HfN/AlGaN₂(0001) | r²SCAN with HSE06 band edges (remark: this method failed its lab check) | electron Schottky barrier 1.50 eV | hole Schottky barrier 2.69 eV